DFT results

intermetallic TaWNi₆ in Pmm2 / r²SCAN / plasma frequency: 3.28 eV / rms Fermi velocity: 2.96 ×10⁵ m/s / resistivity times mean free path: 14.7 ×10⁻¹⁶ Ω m² / lowest plasma frequency: 2.41 eV / highest plasma frequency: 4.24 eV / resistivity times mean free path along best axis: 9.15 ×10⁻¹⁶ Ω m²
Sr₂CeYCu₂RuO₁₀ in I4mm / HSE / calculated least direct gap: 1.25 eV
intermetallic HfPd₅Zn₄ in P4/mmm / r²SCAN / volume: 14.7 Å³/atom
Sr3ScZn4 in P4/mmm / r²SCAN / resistivity times mean free path along worst axis: 66.9 ×10⁻¹⁶ Ω m²
C₆H₆CuN₂O₄ in C2/c / HSE / sizes of the largest moments within atomic spheres (Cu): 0.75 μB
CuScSnSe3 in P21/m / r2SCAN shifted to the HSE06 gap / calculated onset above band gap: 0.53 eV / onset of direct absorption at 10 per μm: 2.42 eV / direct absorption at 589 nm: 1.2 per μm / efficiency of an ideal solar cell 0.5 μm thick by direct absorption: 18.3 %
RbVO₂(SO₄)·3H₂O in P2₁ / r2SCAN shifted to the HSE06 gap / refractive index at 589 nm (along a): 1.64 / refractive index at 589 nm (along b): 1.67 / refractive index at 589 nm (perpendicular to the ab plane): 1.76
intermetallic Hf₄FeRu₃ in Pmmm / r²SCAN / bulk modulus: 195 GPa
intermetallic Au₅Zn₂ in C2/c / r²SCAN / elastic constant (C44): 14.7 GPa / elastic constant (C55): 43.1 GPa / elastic constant (C66): 16.0 GPa / elastic constant (C15): -6.6 GPa / elastic constant (C25): -6.0 GPa / elastic constant (C35): -8.2 GPa
CoPO3F·3H2O in P-1 / r2SCAN+U+rVV10 / bulk modulus: 46 GPa
Y4Pt5Cu in C2/m / r²SCAN / absorption of a small sphere in water (400 to 700 nm): 16 μm²/μm³ / absorption of a small sphere in water (700 to 1350 nm): 6.7 μm²/μm³
intermetallic NaSr₃Mg₈ in R3m / r²SCAN / states at the Fermi level per eV per atom of its element (Sr 4d): 1.06
Ti2InGa in P4/mmm / r²SCAN / nearest neighbours (In–Ga): 2.88 Å / nearest neighbours (Ti–Ti): 2.88 Å
intermetallic Nb₉Mo₇ in Pm3̄m / r²SCAN / mean Bader charge (Nb): 0.46 e / mean Bader charge (Mo): -0.59 e
Ta3NbOs2 in Cmmm / r²SCAN / field gradient Vzz (Nb): -9.45 ×10²¹ V/m² / field gradient's asymmetry (Nb): 0.08 / quadrupole coupling size (Nb): 73.1 MHz / highest NQR line (Nb): 12.2 MHz
intermetallic YMgHg₂ in Fm3̄m / r²SCAN / unscreened plasma energy of free electrons: 5.89 eV / lowest plasmon: 9.38 eV / plasmonic quality −ε1/ε2 at 633 nm: 0.53 / sunlight absorbed by an opaque piece: 34 % / daylight through a 10 nm film: 23 % / mean interband ε2 from 800 to 2500 nm: 29
C7H2Cl3N in P21/c / r2SCAN+rVV10 / hole mass (at 4° from a): 1.1 m_e / hole mass (at 4° from the normal to the ab plane): 13 m_e
intermetallic La₂PdGa₇ in P4̄m2 / r²SCAN / width of hyperbolic range: 0.00 eV / mean interband ε2 from 800 to 2500 nm: 48
rubidium radium iron fluoride (RbRa₂Fe₂F₉) in P1 / r2SCAN+U / mean Bader basin volume (Rb): 23.0 Å³ / mean Bader basin volume (Ra): 25.9 Å³ / mean Bader basin volume (Fe): 9.6 Å³ / mean Bader basin volume (F): 14.0 Å³
Cr₃B₇O₁₃I boracite / r2SCAN+U / distance to the next valence band of its spin: 0.15 eV
Pu₂Ru₂CP₂ in C2/m / r²SCAN / mean Bader basin volume (Pu): 19.7 Å³ / mean Bader basin volume (Ru): 15.7 Å³ / mean Bader basin volume (C): 11.2 Å³ / mean Bader basin volume (P): 18.0 Å³
thallium indium bromide (Tl₄InBr₇) in C2/m / r2SCAN + SOC / valence spin splitting: 0.00 meV / valence spin splitting coefficient α: 0.00 eV Å / conduction spin splitting: 0.00 meV / conduction spin splitting coefficient α: 0.00 eV Å
intermetallic MnFe₂ in I4₁/amd / r²SCAN / unscreened plasma energy of free electrons: 2.42 eV / least unscreened plasma energy over polarisations: 1.51 eV / lowest plasmon: 11.25 eV / plasmonic quality −ε1/ε2 at 633 nm: 0.28 / sunlight absorbed by an opaque piece: 36 % / daylight through a 10 nm film: 20 %
C₁₆H₁₄ClNO in P2₁ / r2SCAN+rVV10 / formation energy: -0.03 eV/atom
cobalt iron tantalum oxide (CoFeTa₄O₁₂) in Cmmm / r2SCAN+U / magnetic moment: 0.00 μB/atom
L10 FeNi in P4/mmm / r²SCAN / magnetisation: 1.84 T / spin polarisation at Fermi level: -55 % [experiment: FeNi (Fm-3m): saturation magnetisation = 1.6 T (300 K, saturation flux density, quasi-static)]
In₆I₅Br in C2/m / r2SCAN+rVV10 / volume: 38.0 Å³/atom
intermetallic La₃Pd₄Ga₄ in Immm / r²SCAN / reflectance (450 nm): 43 % / reflectance (550 nm): 47 % / reflectance (633 nm): 55 % / reflectance (650 nm): 58 %
LiGaMo2O8 in P-1 / r²SCAN / bulk modulus: 61 GPa
potassium hexafluororhenate(IV) in P4₂/mnm / r²SCAN / magnetisation: 0.21 T
intermetallic NbVMo₆ in Amm2 / r²SCAN / elastic constant (C44): 88.7 GPa / elastic constant (C55): 156 GPa / elastic constant (C66): 87.8 GPa
Li₂Ti₂CoRhSn₂ in P4̄m2 / r²SCAN / electron density of states mass: 3.8 m_e / effective density of conduction states at 300 K: 1.8e+20 per cm³ / distance to the next conduction band: 0.22 eV / hole mass: 1.7 m_e / hole density of states mass: 3.0 m_e / effective density of valence states at 300 K: 1.3e+20 per cm³